{"formula": "reduced-density amorphous InGaZnO4 (ρ = 5.24 g cm⁻³)", "case": "O atom (neighbours Ga at 1.82 Å (which has 3 O), Zn at 1.86 Å (3 O), In at 2.24 Å (5 O); 2.65 Å from the defect) at an O vacancy holding one H (charge +1; as H on metal; the missing O was bonded to 2 Ga and 2 Zn; nearest metals Ga at 1.8 Å, Ga at 1.9 Å, Zn at 2.6 Å, Zn at 3.3 Å and Zn at 3.6 Å)", "xc": "r2SCAN", "remark": "such values missed their lab check; a learned potential made the glass", "¹⁷O quadrupole coupling C_Q (eQV_zz/h) [MHz]": 5.69, "η (EFG)": 0.66}